compound	space group	case	theory	result	measured
La5Ga2Sn	I4/mcm	-	PET-OMat-S (machine-learned potential)	Hill shear modulus 14.92 GPa; aggregate Young's modulus Y (VRH) 39.74 GPa; C11 68.08 GPa; C12 25.86 GPa; C13 34.26 GPa; C33 39.84 GPa	-
K4NiO4	C2/m	spins alternating (110) planes	HSE06	maximum local spin moment 1.020 μB	-
HfTaTeSSe2	Pm	+1.2% biaxial strain in the (001) plane	HSE12	near-Fermi-level density of states (DOS, window half-width ≈ 0.4 eV) 0.345 states/eV per atom	-
Cd3AsCl3	Pm	-	GAM	orientationally averaged effective hole mass (harmonic average) 0.240 m0	-
Ni₃Ga	I4/mmm	-	HSE06	E_f -0.23 eV per atom	-
SnZrO₃	P4mm	uniaxially strained by -1% along [110]	MACE-MPA-0+D3(BJ) (machine-learned potential)	E(ε) − E(0) 0.567 meV per atom; stress along the uniaxial loading direction (positive for tension) -1.214 GPa	-
copper indium ditelluride (CuInTe₂)	I-42d	under biaxial strain of +2% in the (001) plane	PBEsol	E(ε) − E(0) 3.972 meV per atom; average in-plane normal stress (+ tensile, − compressive) 1.084 GPa	-
Mo₃Sb	Pm-3n	-	LDA	near-Fermi-level density of states (DOS, window half-width ≈ 0.2 eV) 0.724 states/eV per atom	-
Cu4Ag2Al9	C2	-	PET-MAD-S 1.6 (machine-learned potential)	E_f -0.06 eV per atom	-
MgZn₂F₆	P-31m	-	r2SCAN	average electron effective mass 0.50 m0	-
B₂PAs	R3m	-	GW (G0W0@PBEsol)	calculated E_gap 1.71 eV	-
Ti₃B₂O	C2/c	-	SevenNet-0 (machine-learned potential)	polycrystalline transverse sound velocity 4.880 km s⁻¹; elastic Debye temperature θD 728.5 K	-
zinc metasilicate (ZnSiO₃)	R-3c	-	RPA@r2SCAN	E_f -2.35 eV per atom	ZnSiO3 (phase not stated): formation enthalpy -1260 kJ/mol (298 K)
Cu₂YMnSe₄	I-42m	-	PBEsol	calculated E_gap 0.00 eV	-
Hf₄Ru₃Co	Pmmm	-	PET-OMat-S (machine-learned potential)	mean atomic volume 16.8 Å³/atom	-
SrCa₂Pt₉	R-3m	-	PBEsol	E_f -0.72 eV per atom	-